Computed values

Crystal & Symmetry & System & Functional & Remark & Result \\
\hline
NaIn$_2$BiI$_6$ & R3, No. 146 & neutral V$_{In}$ (site 1 of 2), 30-atom supercell, referenced to the pure elements & r2SCAN+rVV10 & doubtful: it includes the strain energy of another functional's geometry & defect formation enthalpy ΔH$_f$ 1.22 eV \\
MgY$_2$Pt$_3$Ge$_4$ & P$\bar{4}$m2, No. 115 & neutral Pt$_{Ge}$ (site 2 of 3), 30-atom supercell, referenced to the pure elements & MS-B86bl & doubtful: it includes the strain energy of another functional's geometry & defect formation enthalpy ΔH$_f$ 0.70 eV \\
Ti$_6$AuAs$_2$ & P31m, No. 157 & - & DFT (PBEsol) & - & near-Fermi-level density of states (DOS, window half-width ≈ 0.4 eV) 0.776 states/eV per atom \\
HfZrVS$_6$ & - & atomically thin sheet & HSEsol & - & EA 5.74 eV \\